BEEF-vdW gives MgAg2TiSe4 (I-4) (remark: without LO-TO splitting) a maximum zone-center phonon frequency (no LO-TO splitting) of 306 cm^-1.

SevenNet-0 (machine-learned potential) predicts that Ni9ZnP2 (No. 123) (remark: without LO-TO splitting) has a maximum zone-center phonon frequency (no LO-TO splitting) of 289 cm^-1.

PET-MAD-S 1.6 (machine-learned potential) predicts that Pd4Cu5 (No. 12) (remark: without LO-TO splitting) has a maximum zone-center phonon frequency (no LO-TO splitting) of 232 cm^-1.

PET-MAD-S 1.6 (machine-learned potential) predicts that Hf3Al (No. 223) (remark: without LO-TO splitting) has a maximum zone-center phonon frequency (no LO-TO splitting) of 232 cm^-1.